Computed values

crystal, symmetry, functional, net magnetic moment μ [μB/atom]
BaBeAs2, P21/m, DFT (PBE), 0.00
Mn₂MoO₄, P4₁22, r2SCAN+U, 0.29
Y(CN2)I, P21/m, r2SCAN+rVV10, 0.00
CsFe₂O₄, Cm, r2SCAN+U, 0.00
Li4Y2GaSi, Pmma, DFT (PBE), 0.00
Zr₂MoRe₃, P6₃/mmc, DFT (PBE), 0.00
La13Mn2Ag4, Immm, DFT (r2SCAN), 0.00
CuMnOF₂, C2/m, r2SCAN+rVV10, 0.00